Computed values

Formula & Space group & Functional & Electronic density of states near the Fermi level (within about 0.4 eV) [states/eV per atom] \\
\hline
Ni3AuSb8 & R-3 & HSE06 hybrid DFT & 0.314 \\